We ran DFT-PBEsol on cubic PbHfO3 [Pm-3m] and found that its ΔE (vs. P4mm phase) is 23.77 meV/atom.
We ran DFT-r2SCAN on cubic SnTiO3 (starting from the Pm-3m structure) (remark: doubtful: it includes the strain energy of another functional's geometry) and found that its ΔE (vs. P4mm phase) is 116.2 meV/atom.
We ran PBEsol+D3(BJ) on intermetallic AgIn [P4mm] (relaxed from Cmm2) (remark: doubtful: it includes the strain energy of another functional's geometry) and found that its ΔE (vs. P4mm phase) is -1.24 meV/atom.
When SrTiO3 [R3m] is calculated with DFT-r2SCAN (remark: doubtful: it includes the strain energy of another functional's geometry), the ΔE (vs. P4mm phase) is -0.460 meV/atom.